Computed values

Within r²SCAN, an O vacancy with added 2 F near the interface of SiO2 on the polar faces of 4H-SiC (model 3) (0.8 Å into the amorphous SiO2 from interface 1, the Si face, (0001), of 4H-SiC against SiO2) (remark: one site in one model; not checked against measurements) is found to have a binding energy (positive if bound) relative to 2 separate atoms of interstitial F 3.1 Å into the amorphous SiO2 (Fermi level at the VBM of 4H-SiC) of 6.23 eV, a binding energy (positive if bound) relative to 2 separate atoms of interstitial F 3.1 Å into the amorphous SiO2 (Fermi level at mid-gap of 4H-SiC) of 3.63 eV and a binding energy (positive if bound) relative to 2 separate atoms of interstitial F 3.1 Å into the amorphous SiO2 (Fermi level at the CBM of 4H-SiC) of 1.03 eV.
Within r²SCAN on HSE06 geometries, the oxygen–tantalum complex (O_i–Ta_Zr) in monoclinic O2Zr (P2_1/c) (charge 0, spin 1/2, about C1 symmetry, nucleus: O with 2 O at 2.03 to 2.30 Å and 3 Zr at 2.11 to 2.38 Å, part of the defect and with the most spin) (remark: this charge is never the stable one) is found to have a nuclear quadrupole coupling constant of ¹⁷O of -7.78 MHz and a ∫(ρ↑ − ρ↓) dV over the atom's Voronoi cell of 0.563 electrons.
The vacancy–nitrogen complex (VO–NO) in corundum (Al2O3) (net spin moment: 0 μB for charge +1, 1 μB for charge 0) was studied in HISS, where its mass-weighted atomic displacement between the relaxed +1 and 0 charge states equals 1.91 amu^½ Å and its max. atomic displacement, +1/0 equals 0.20 Å.
a single W adatom on Cu(111) with Si in a quarter of its top layer was studied in transition-state theory on RPBE with r²SCAN+rVV10's prefactor (remark: not checked against measurements; functionals disagree on its spin; the added element's arrangement is assumed; the prefactor is assumed, and may be tenfold off), where its surface exchange rate per path for the adatom at 25 °C equals 37000 s⁻¹, its surface exchange rate per path for the adatom at 100 °C equals 1.7e+06 s⁻¹, its surface exchange rate per path for the adatom at 250 °C equals 1.3e+08 s⁻¹ and its surface exchange rate per path for the adatom at 400 °C equals 1.4e+09 s⁻¹.
phosphorus substituting for silicon with added hydrogen close to the interface between Si4O5N2 and Si(001) (7.7 Å from interface 1 on the Si side) was studied in r²SCAN (remark: one site in one model; its depth differs with its charge; the same calculation in HSE06 missed its lab check), where its trap energy E_T − E_V for the +2/0 transition, referenced to the Si valence band equals 0.04 eV.
Within rev-vdW-DF2, the band of the Hf-N stretch of N bonded to two C and Hf (one mode per cell) at the reacting site before the step N-Hf(NH2)(NEtMe)2* + NH3 → N-Hf(NH2)2(NEtMe)* + HNEtMe (earlier: Hf(NEtMe)4 binds at N-H and loses NEtMe as HNEtMe, then NH3 replaces the grafted group's NEtMe with NH2, releasing HNEtMe) on (0001) face of beta-Si3N4 carrying 6.0 NH2 sites and 6.0 NH sites per nm² (cell area 1.5 nm²) (remark: such values missed their lab check in r2SCAN+rVV10; less sure, as it couples to atoms that were held) is found to have a harmonic frequency of 503 cm⁻¹.
An O atom (bonded to 4 Zn; 3.29 Å from the defect) at interstitial H (charge +1; as a hydroxyl; nearest metals Zn at 2.3 Å, Zn at 2.3 Å, Zn at 2.6 Å, Zn at 2.6 Å and Zn at 2.7 Å) in indium zinc oxide (amorphous, 1 In per 5 Zn) was studied in HSE06 on r²SCAN geometries (remark: such values missed their lab check; a learned potential made the glass), where its C_Q(¹⁷O) equals 4.32 MHz.
aqueous Al-Sb scission with OH⁻ as the etching species (AlCl2(H2O)-SbH2 cluster for AlSb) (hydrolytic pathway, 1 M etchant, 3 added explicit waters) was studied in PBE0-D3(BJ)/SMD//B3LYP-D4 (remark: this method missed its lab check; the metal has fewer neighbors than in many solids, so may react far more easily than its film; the metal may hold too few waters; ωB97M-V's barriers on metals are below measured ones), where its Δ‡G at 25 °C (greatest increase from the reactants or any preceding local minimum) equals 28.1 kJ mol⁻¹ and its log10 k (Eyring, per bond, k in s⁻¹, 25 °C, 1 M etchant) equals 7.9.
a bilayer of GaSe-type Ga2SSe (S-Ga-Ga-Se from the bottom) in AbbA CaaC stacking (sites lettered from the bottom, anions in capitals) was studied in rev-vdW-DF2 with spin-orbit coupling (remark: not checked against measurements), where its VBM relative to the vacuum level above (at 0.17 of the way from Γ to K) equals -5.605 eV, its VBM weight on layer 1 from the bottom equals 67 %, its VBM weight on layer 2 from the bottom equals 33 %, its Γ-point CB edge position vs. top vacuum level equals -4.049 eV, its proportion of the conduction-band-edge state localised in layer 1 from the bottom equals 25 % and its proportion of the conduction-band-edge state localised in layer 2 from the bottom equals 75 %.
[Ti(C6H13NO3)(OH)2](aq) (distorted octahedral, singlet, ligand bound by 2 alcohol O, 1 alcohol OH and 1 amine N, protonated at coordinated alcohol O; ligand, in any protonation state: triethanolamine) was studied in B3LYP-D4/C-PCM with no outer waters, where its bond length from Ti to the ligand's alcohol O equals 1.882 Å, its Ti–OH bond length to the ligand's alcohol group equals 2.303 Å, its Ti–N(amine) bond length equals 2.327 Å, its shortest distance from Ti to a coordinated hydroxide oxygen equals 1.870 Å and its Ti–OH bond length (max) equals 1.878 Å.
the loss of one H atom from adsorbed CH3OH to the Ru(0001) surface, leaving CH2OH* and H*, at a CH3 precoverage of 5.9 per nm² (surface cell area 1.02 nm²) was studied in r²SCAN+rVV10//rev-vdW-DF2 (remark: the same calculation in rev-vdW-DF2 missed its lab check on clean surfaces' barriers), where its activation energy (E_a) relative to the adsorbed reactant state equals 0.70 eV, its E_a,rev (from separately adsorbed products) equals 0.99 eV and its E_TS(covered) − E_TS(clean), both relative to the gas phase equals 0.40 eV.
Within r²SCAN on HSE06 geometries, N on O's site next to Zr on Hf's site in HfO2 (Pca21) (charge 0, spin 1/2, on the O site with 3 Hf at a mean 2.10 Å, about C1 symmetry, nucleus: O with 3 Hf at 2.04 to 2.14 Å, 2.81 Å from the atom with the most spin) (remark: the electron may be partly the host's own; in a test radical the isotropic part was over 25% off the all-electron value) is found to have a ¹⁷O isotropic hyperfine coupling constant of -10.5 MHz and a ¹⁷O dipolar hyperfine coupling T (A∥ = a_iso + 2T) of -4.43 MHz.
the aqueous cleavage of the Sn-O bond of Sn(CH3)(OH)2-OSn(OH)2CH3 (a cluster model of a tin-oxo resist) by two HF (via initial addition of the incoming ligand to the metal, 1 M etchant as a preformed complex, 3 added explicit waters) was studied in PBE0-D3(BJ)/SMD//B3LYP-D4 (remark: this method missed its lab check; includes the metal's uptake of water; the metal may hold too few waters; forms with a further bridge, which can be much lower, were left out), where its first transition-state free energy with respect to infinitely separated reactants (tin–fluorine bond formation and hydrogen transfer, 25 °C) equals -6.0 kJ mol⁻¹, its ΔG for forming the first intermediate, with the bond unbroken and a new non-water ligand on the metal, from the separate reactants at 25 °C equals -43.3 kJ mol⁻¹, its relative Gibbs energy of TS2 (Sn-F formation and H transfer, 25 °C, separated reactants = 0) equals -28.8 kJ mol⁻¹, its G_rel of intermediate 2 after coordination of a new non-water ligand to the metal and before bond cleavage (25 °C, reference: separated reactants) equals -64.7 kJ mol⁻¹ and its Gibbs energy ΔG of the Sn–O bond-breaking transition state TS3 at 25 °C referenced to infinitely separated reactants equals -35.1 kJ mol⁻¹.
Within LAK on r²SCAN geometries, a Ga atom (bonded to 4 O; 3.76 Å from the defect) at interstitial H (charge -1; as a hydroxyl; nearest metals Ga at 2.5 Å, In at 2.6 Å, Zn at 2.6 Å, Zn at 3.0 Å and In at 3.1 Å) in amorphous 3:2:1 indium-gallium-zinc oxide (remark: such values missed their lab check; a learned potential made the glass; it may ionize in a larger cell; metals trap two of the electrons, and in HSE06 such forms are almost never as stable as charge +1; includes a lasting rearrangement of the glass) is found to have a ⁷¹Ga quadrupolar coupling constant C_Q of 16.4 MHz.
near-interfacial V_O defect with one H atom added, a-ZrO2 on a-Al2O3 (1.8 Å into the a-ZrO2 from interface 1) was studied in HSE06 (remark: one site in one model; shallow levels aren't counted; the passivant doesn't stay bonded at the defect; its depth differs with its charge), where its stable charge state at the a-ZrO2 VBM equals 3 e and its most stable charge state when E_F lies at the CBM of a-ZrO2 equals 1 e.
A gain peak (mostly the scissor of NH2 bonded to Al; the lower in wavenumber of 2 such) in the infrared difference spectrum (after less before, reacting groups only, field normal to the surface, 20 cm-1 line width) of the step N-H* + N-Hf(NH2)3* → (N)2Hf(NH2)2* + NH3 (earlier: HfCl4 binds at N-H and loses Cl as HCl, then NH3 replaces the grafted group's Cl with NH2, releasing HCl (three times)) on (10-10) face of AlN whose topmost Al atoms each carry one NH2 and whose topmost N atoms each carry one H (cell area 0.9 nm²) was studied in r²SCAN+rVV10 (remark: the product may have lower forms), where its harmonic frequency equals 1507 cm⁻¹.
Within r²SCAN, the platinum cobalt oxide PtCoO2 (R-3m) (delafossite-type, uniaxial tensile stress along [10-10], remaining stresses zero) is found to have a bond distance r_Co–O (bond with the largest elongation, ε_tensile = 12.5%) of 2.021 Å, a bond distance r_Co–O (bond with the largest elongation, ε_tensile = 15%) of 2.058 Å, a bond distance r_Co–O (bond with the largest elongation, ε_tensile = 17.5%) of 2.101 Å, a bond distance r_Co–O (bond with the largest elongation, ε_tensile = 20%) of 2.150 Å, a bond distance r_Co–O (bond with the largest elongation, ε_tensile = 22.5%) of 2.205 Å and a bond distance r_Co–O (bond with the largest elongation, ε_tensile = 25%) of 2.266 Å.
Iodine on the arsenic site (IAs) in indium aluminum arsenide InAl3As4 (P-43m) (chemically ordered alloy) was studied in r²SCAN, where its Bader charge on I for defect charge state q = +2 equals -0.75 e, its Bader charge on I for defect charge state q = +1 equals -0.71 e and its Bader charge on I for defect charge state q = 0 equals -0.82 e.
An interstitial silver atom (Ag_i) in rhombohedral Bi2Se3 (R-3m) was studied in DD-RSH-CAM, where its closest silver–selenium distance, charge state +1 equals 2.81 Å.
Within r²SCAN on HSE06 geometries, vanadium (V, which isn't a vacancy) on Si's site in 4H-SiC (P63mc) (4H polytype, charge -1, spin 1, on the quasi-cubic site of Si, about C3v symmetry, nucleus: C with 3 Si at 1.84 to 1.85 Å and 1 V at 2.03 Å, 2.03 Å from the atom with the most spin, mean of 3 alike) is found to have a ∫(ρ↑ − ρ↓) dV over the atom's Voronoi cell of 0.002 electrons.
Vacancy-mediated migration of magnesium in molybdenum silicide MoSi2 (I4/mmm) (substituting for Si, as a complex with a vacant Si site) was studied in PBEsol on r²SCAN geometries (remark: the same calculation in r2SCAN missed its lab check; may not be converged with the cell's size), where its activation energy of diffusion at a fixed vacancy concentration equals 0.89 eV.
The reaction Pb(NMe2)* + F* → Pb vacancy + PbF(NMe2)(g) at a top Pb atom (originally bonded to 7 F) on (111) surface of β-PbF2 (1.35 nm² surface cell) was studied in ωB97M-V//r²SCAN+rVV10 (remark: not checked against measurements; may include a rearrangement of the surface; the vacancy's form may be peculiar to r2SCAN+rVV10), where its desorption energy (E_des) of the etch product equals 2.07 eV.
Within r²SCAN with half a core hole, an O atom (of a hydroxyl; neighbours Ga at 1.94 Å (which has 5 O), Ga at 2.02 Å (5 O); H at 0.974 Å; 0.97 Å from the defect) at interstitial H (charge +1; as a hydroxyl; nearest metals Ga at 2.4 Å, Ga at 2.5 Å, Ga at 2.9 Å, In at 3.0 Å and Ga at 3.1 Å) in amorphous In-Ga oxide (In:Ga = 1:5) (remark: such values missed their lab check; a learned potential made the glass; includes a lasting rearrangement of the glass) is found to have an O K-edge absorption onset shift relative to the same atom without the defect of 2.41 eV and a shift in the center of gravity of the O K-edge absorption relative to the same atom without the defect of 1.49 eV.
ferroelectric orthorhombic (Pca2_1) Hf0.5Zr0.5O2(001) sandwiched between RuAl(110) electrodes under short-circuit conditions (thickness = 10 cation planes, ordered alloy configuration, misfit strain applied to the CsCl-type RuAl electrodes, abrupt interfaces and a single domain assumed, polarization w.r.t. nonpolar cubic fluorite) was studied in r²SCAN+rVV10 (remark: this method missed its lab check; includes any change in the interface's bonding), where its electron barrier change ΔΦ_n upon polarization switching (away from the electrode minus toward it) equals -0.04 eV and its effective screening length λ_eff equals -0.003 Å.
cubic BN (F-43m) with Si on 6.25% of the N sites (5.3×10²¹ cm⁻³) (periodic array of neutral dopants, at the undoped r2SCAN lattice, site symmetry -43m, no spin-orbit coupling) was studied in r²SCAN (remark: not checked against measurements; another form is close in energy, and other methods may prefer it; its carriers are neither clearly free nor bound; the valence band edge is ill-defined), where its calculated center of gravity of the majority-spin in-gap impurity band relative to the valence-band maximum equals 1.29 eV, its calculated lower edge of the majority-spin in-gap impurity band relative to the VBM equals 0.87 eV, its calculated top of the majority-spin in-gap impurity band relative to the VBM equals 1.85 eV, its proportion of majority-spin in-gap impurity band states occupied by electrons equals 100 %, its Si contribution to the majority-spin impurity band in the band gap equals 26 % and its combined contribution of the sites adjacent to the Si dopant to the spin-majority defect band in the gap equals 32 %.
Within r²SCAN+rVV10, bare Si(111)-(2×2) with adatoms and rest atoms, with adsorbed SiH2Cl2 (molecular adsorption, coverage 0.65 nm⁻²) (remark: at best metastable, as a reacted form is lower in r2SCAN+rVV10) is found to have a Q_Bader(adsorbate), net of -0.05 e and a vacuum level shift ΔE_vac due to adsorption of -0.11 eV.
An O atom (bonded to 1 In and 2 Ga; 2.56 Å from the defect) at an O vacancy (charge +2; the missing O was bonded to 4 In; nearest metals In at 2.3 Å, In at 2.4 Å, In at 2.5 Å, In at 2.6 Å and Ga at 3.5 Å) in amorphous In-Ga-Zn oxide (In:Ga:Zn = 3:1:2) was studied in r²SCAN (remark: such values missed their lab check; a learned potential made the glass), where its C_Q(¹⁷O) equals 5.92 MHz and its quadrupolar asymmetry equals 0.16.
Strontium on the gallium site (SrGa) in luzonite-type AlAs4Ga3 (chemically ordered alloy) was studied in DD-RSH-CAM (remark: a lower state may be missing; this method missed its lab check), where its acceptor level (0/-) above E_v equals 0.52 eV and its acceptor level (0/-) below E_c equals 1.38 eV.
gaseous InMe2Cl (name: chlorodimethylindium) was studied in G0W0@ωB97X-D3(BJ)//ωB97X-D3(BJ) (remark: not checked against measurements), where its binding energy of occupied level 2, counted from the highest, with levels of like energy grouped equals 10.8 eV, its binding energy of occupied level 3, counted from the highest, with levels of like energy grouped equals 11.0 eV, its binding energy of occupied level 4, counted from the highest, with levels of like energy grouped equals 13.8 eV, its binding energy of occupied level 5, counted from the highest, with levels of like energy grouped equals 14.4 eV, its binding energy of occupied level 6, counted from the highest, with levels of like energy grouped equals 22.1 eV and its binding energy of occupied level 7, counted from the highest, with levels of like energy grouped equals 22.1 eV.
Ru72Si18O10 with an amorphous structure (melt-quench model) was studied in LDA on PBEsol geometries (remark: its elements have begun to separate, so it may depend on the cell's size; a learned potential made the glass), where its N(E_F) equals 0.82 states/(eV atom).
An O atom (neighbours Zn at 2.11 Å (which has 5 O), Zn at 2.16 Å (4 O), In at 2.17 Å (5 O), In at 2.18 Å (3 O); 2.62 Å from the defect) at an O vacancy (charge 0; the missing O was bonded to 2 In and 1 Zn; nearest metals In at 1.2 Å, In at 2.1 Å, Zn at 2.2 Å, Zn at 3.1 Å and In at 3.4 Å) in amorphous In-Zn oxide (In:Zn = 5:1) was studied in r²SCAN with half a core hole (remark: such values missed their lab check; a learned potential made the glass), where its O K-edge absorption onset shift relative to the same atom without the defect equals -0.30 eV and its shift in the center of gravity of the O K-edge absorption relative to the same atom without the defect equals -0.07 eV.
Within r²SCAN with semicore states, a Ga atom (bonded to 4 O at 1.83 to 1.90 Å) in amorphous form of Ga2O3 (no defects, quench #5) (remark: such values missed their lab check; a learned potential made the glass) is found to have a ⁷¹Ga quadrupolar coupling constant C_Q of 8.5 MHz.